First-principles data

## decomposition of surface-bound CFO to surface-bound CO and fluorine adatom on Ir(211)
optB88-vdW//rev-vdW-DF2 results
remark: not checked against measurements
reaction energy at infinite separation of the adsorbed species: -1.06 eV